Calculated properties

| crystal | system | theory | remark | result |
|---|---|---|---|---|
| slab model of the orthorhombic Pca21 Hf0.5Zr0.5O2 (111) surface (free-standing, 8 cation layers) | polar axis c, Hf and Zr in alternate planes, in-plane lattice relaxed, with areas as cut, bare | r²SCAN on r²SCAN+rVV10 geometries | not checked against measurements | energy of the crystal that it was cut from relative to the bulk monoclinic (P21/c) phase 54.6 meV per cation; vacuum level at the polarization's positive face minus that at its negative face -3.30 eV |
| slab model of the orthorhombic Pca21 ZrO2 (111) surface (free-standing, 5 cation layers) | bulk polarization along c, 1×2 supercell, F⁻ bound to the positive termination and F in place of O on the negative one, 3 of each per 92 Å² cell | r²SCAN on r²SCAN+rVV10 geometries | not checked against measurements | energy of the crystal that it was cut from relative to the bulk monoclinic (P21/c) phase 50.0 meV per cation; vacuum level at the polarization's positive face minus that at its negative face 0.38 eV |
| T-phase (P42/nmc) HfO2 (101) film with 2 layers of metal ions and vacuum on both sides | planes indexed using lattice constants 3.6, 3.6, 5.2 Å, after adsorption of 4 H2O on each face of the 45 Å² cell | PBEsol on r²SCAN+rVV10 geometries | not checked against measurements | energy of the crystal that it was cut from relative to the bulk monoclinic (P21/c) phase 134.8 meV per cation |